DFT results

At the r2SCAN+U level, Li2Ti2(PO4)3 (space group Pbcn) shows a θCW of 183 K.

At the r2SCAN meta-GGA level, LaTaRu (space group P4/nmm) shows an occupation n_5d per La atom of 2.3, an EF-referenced center of mass of the occupied La 5d partial DOS of -1.72 eV, an occupation n_4f per La atom of 0.1, an EF-referenced center of mass of the occupied La 4f partial DOS of -1.57 eV, an occupation n_5d per Ta atom of 3.8 and an EF-referenced center of mass of the occupied Ta 5d partial DOS of -2.48 eV.

At the r2SCAN meta-GGA level, intermetallic Mg4AuIn (space group Pmmm) shows a modulus of rigidity of 25.3 GPa, a Young's modulus (Y) of 63.8 GPa, a Poisson's ratio of 0.26, a density of 5.10 g/cm^3, an incompressibility K of 39.3 GPa and a universal elastic anisotropy index of 1.8.

According to r2SCAN+rVV10, C2H6N8O5 (space group P-1) has an occupation n_2p per C atom of 2.7, a DOS-weighted average of E − E_VBM over occupied C 2p states of -4.97 eV, an occupation n_1s per H atom of 0.5, a DOS-weighted average of E − E_VBM over occupied H 1s states of -7.06 eV, an occupation n_2p per O atom of 4.5 and a DOS-weighted average of E − E_VBM over occupied O 2p states of -2.85 eV.

According to r2SCAN+rVV10, Rb2OsI2Br4 (space group Fmmm) has a valence-band separation Ev1 − Ev2 within the VBM spin channel of 0.40 eV.

At the r2SCAN meta-GGA level, Na2Cr2SbS6 (space group C2/m) shows a ΔE_hull of 1 meV per atom, a cohesive energy of the solid of 3.67 eV per atom, a density of 3.40 g/cm^3 and an E_form (SOC) of -0.992 eV per atom.

According to r2SCAN meta-GGA, GdPd2In (space group Fm-3m) has an ε1 at 633 nm of -4.9 and an optical dielectric constant (imaginary part, 633 nm) of 4.5.

At the r2SCAN+rVV10 level, SbTeCl (space group P63mc) shows an occupation n_5s per Sb atom of 2.0, a DOS-weighted average of E − E_VBM over occupied Sb 5s states of -8.34 eV, an occupation n_5p per Sb atom of 2.5, an occupation n_5s per Te atom of 1.9, a DOS-weighted average of E − E_VBM over occupied Te 5s states of -10.89 eV and an occupation n_5p per Te atom of 4.1.